At the r2SCAN level, tetragonal Ti$_{4}$CoNi (P4/mcc, #124) shows a resistivity–mean free path product along the worst axis of 27.0 ×10⁻¹⁶ Ω m².
At the r²SCAN+U level, CaLaV2O6 (Pm) shows an energy separation to the next valence band of the same spin of 0.29 eV.